Calculated properties

* Ir(CH2CH)(C2H4)(acac)/Ir(100), acac: acetylacetonate: RPBE//rev-vdW-DF2 (remark: the same calculation in rev-vdW-DF2 missed its lab check) formation energy taking Ir(s), CH4(g), H2O(g) and H2(g) as the reference states 10.31 eV
* CH2OH on Ru(0001) precovered with C(CH2)3 (trimethylenemethane) at 2.9 per nm², 1.02 nm² cell, tmm: trimethylenemethane: RPBE//rev-vdW-DF2 (remark: the same calculation in rev-vdW-DF2 missed its lab check on clean surfaces) formation energy w.r.t. CH4(g) + H2O(g) + H2(g) 2.91 eV, shift in adsorption energy vs. the clean surface (positive if weaker) 1.20 eV
* CH2C(O)CHCCCH adsorbed on Rh(100): optB88-vdW//rev-vdW-DF2 (remark: the same calculation in rev-vdW-DF2 missed its lab check) formation energy w.r.t. CH4(g) + H2O(g) + H2(g) 5.91 eV